rhombohedral BaSrBiSbO6 (space group R3, rhombohedral) by r²SCAN => highest polar longitudinal frequency 681 cm-1